When GeCl4 adsorbed on amorphous SiO2 with 4.1 OH/nm² (lateral cell area: 1.45 nm²) is calculated with r2SCAN+rVV10 (remark: not checked against measurements; one patch of a glass that a learned potential made; the reference surface relaxed to a lower form; the slab has a lower form), the molecular adsorption energy (negative if bound) is -0.61 eV.